HSE06 run on Ba3SrCu4O6 (P1) finished: E_f = -1.8 eV atom⁻¹
PBEsol run on Ta₁₂Ir₃Rh (#202) finished: E_f = -0.4 eV atom⁻¹
r2SCAN run on Zn₅SeTe₄ (#8) finished: E_f = -0.6 eV atom⁻¹
r2SCAN+SOC run on Y₂RhZn₆ (#164) (remark: doubtful: it includes the strain energy of another functional's geometry) finished: E_f = -0.4 eV atom⁻¹
PBEsol run on Ca₃N₂ (#12) finished: E_f = -0.8 eV atom⁻¹ [observed: Ca3N2 (Ia-3): formation enthalpy = -434 kJ/mol, or -0.9 eV/atom]
HSE06 run on La₂Ni₂O₅ (#84) finished: E_f = -2.5 eV atom⁻¹
PBEsol run on Hf3ZrIr4Sb4 (P-42m) finished: E_f = -0.6 eV atom⁻¹
MACE-MPA-0 (machine-learned potential) run on Mg₂AgPd₃Al₄ (#1) finished: E_f = -0.5 eV atom⁻¹